First-principles data

When a C dangling bond (backed by three Si, a C adatom over a second-layer C) with added F near the interface of SiO2 on the polar faces of 4H-SiC (depth 0.4 Å in a-SiO2 from interface 1, on Si-face 4H-SiC (0001)) is calculated with r2SCAN (remark: one site in one model; shallow levels aren't counted; a lower structure may be missing), the charge state of lowest formation energy for EF from Ev to Ec of 4H-SiC is 0.00 e.